DFT results

1. MnCo6Si (Amm2): DFT-r2SCAN magnetic moment 1.74 μB per atom
2. LaP3O9 (C2221): r2SCAN+rVV10 formation energy -2.76 eV per atom